Simulation summary

surface obtained from the bare (111) face of bixbyite-structured In₂O₃ by exchanging 1.7 O per nm² for 2 Br apiece, 1.78 nm² cell; r2SCAN+rVV10; vacuum-level shift ΔE_vac from the unmodified surface, with the slab-interior potential as reference 0.50 eV
the gas-phase dissociation ZnEtCl → ZnEt + Cl; CCSD(T)//ωB97X-D3(BJ) (remark: not checked against measurements); bond dissociation energy at 0 K 4.70 eV